First-principles data

TiNi2Si2 (I4/mmm) / HSE06 / density of states N(E) averaged over approximately EF ± 0.4 eV: 0.493 states/eV per atom
Zr3Ti3Au2 (Pmm2), neutral Au vacancy (site 2 of 2), 32-atom cell / HSE06 / density of states N(E) averaged over approximately EF ± 0.4 eV: 0.688 states/eV per atom